{"compound": "ordered BaTe₀.₅Se₀.₅", "space_group": "P4/mmm", "method": "PBE", "remark": "doubtful: it includes the strain energy of another functional's geometry", "formation energy referenced to the Fm3̄m phases of BaTe and BaSe [meV atom⁻¹]": 33.83}